Calculated properties

1. Hg2 Mg2 S3 Se1 [No. 160]: r²SCAN volumetric mass density 5.145 g/cm3, mean nearest-neighbour (NN) spacing 2.501 Å, unit-cell parameter a 4.155 Å, unit-cell parameter c 40.46 Å, ⟨d⟩ from the Hg site to its 4 NNs 2.575 Å
2. Se2 Sn1 Zn1, atomically thin sheet: LDA calculated band gap 1.27 eV